{"compound": "Sr4SeS3", "space_group": "#12", "method": "r2SCAN+rVV10", "bulk elastic modulus [GPa]": 52}
{"compound": "ZrSn2", "space_group": "Fddd", "method": "DFT (r2SCAN)", "bulk elastic modulus [GPa]": 95}